Calculated properties

We ran PBEsol on HSE06 geometries on a Nb_Si center in 4H-SiC (4H polytype, charge 0, spin 1/2, on the quasi-cubic site of Si, about C1 symmetry, nucleus: Si with 4 C at 1.86 to 1.89 Å, 3.21 Å from the atom with the most spin) (remark: not fully relaxed; the isotropic part lacks core polarization) and found that its ²⁹Si a_iso is -57.1 MHz and its axial spin-dipolar term b of the ²⁹Si A-tensor (A∥ = a_iso + 2b) is -2.27 MHz.

When Al on Si's site next to Te on Si's site in diamond cubic Si in Fd-3m (charge 0, spin 1/2, about C3v symmetry, nucleus: Si with 3 Si at 2.34 Å and 1 Te at 2.62 Å, with the most spin, mean of 3 alike) is calculated with r²SCAN on HSE06 geometries (remark: the cell is far too small for this state; the isotropic part lacks core polarization), the ²⁹Si a_iso is -18.1 MHz and the axial spin-dipolar term b of the ²⁹Si A-tensor (A∥ = a_iso + 2b) is -9.28 MHz.

We ran PBEsol on HSE06 geometries on the Si_Hf–Y_Hf complex in hafnon (HfSiO4) (charge -2, spin 1/2, about C1 symmetry, nucleus: Si with 3 O at 1.70 to 1.75 Å, part of the defect and with the most spin) (remark: the isotropic part lacks core polarization) and found that its ²⁹Si a_iso is -2336 MHz and its axial spin-dipolar term b of the ²⁹Si A-tensor (A∥ = a_iso + 2b) is -47.2 MHz.

When Si on N's site next to Ti on Si's site in beta-Si3N4 in P63/m (charge 0, spin 1/2, on the N site with 3 Si at a mean 1.73 Å, about Cs symmetry, nucleus: Si with 3 N at 1.73 to 1.82 Å and 1 Ti at 2.32 Å, 2.32 Å from the atom with the most spin) is calculated with DD-PBE0 on HSE06 geometries (remark: the isotropic part lacks core polarization), the ²⁹Si a_iso is 68.6 MHz and the axial spin-dipolar term b of the ²⁹Si A-tensor (A∥ = a_iso + 2b) is 2.83 MHz.

We ran PBEsol on HSE06 geometries on the P_Si–Sn_Si complex in quartz (SiO2) in P3221, no. 154 (charge 0, spin 1/2, about C1 symmetry, nucleus: Si with 4 O at 1.59 to 1.63 Å, 3.34 Å from the atom with the most spin) (remark: the isotropic part lacks core polarization) and found that its ²⁹Si a_iso is -22.2 MHz and its axial spin-dipolar term b of the ²⁹Si A-tensor (A∥ = a_iso + 2b) is -1.19 MHz.

We ran DD-PBE0 on HSE06 geometries on a Hg_Si center in zinc-blende Si0.5Ge0.5 (an ordered alloy, charge +1, spin 3/2, about Td symmetry, nucleus: Si with 4 Ge at 2.40 Å, 6.8 Å from the atom with the most spin, mean of 12 alike, the higher in isotropic coupling's size of 2 such) (remark: the ground state is unsure; probably depends on the cell's size; sensitive to the k-mesh; the isotropic part lacks core polarization) and found that its ²⁹Si a_iso is 0.88 MHz and its axial spin-dipolar term b of the ²⁹Si A-tensor (A∥ = a_iso + 2b) is -0.20 MHz.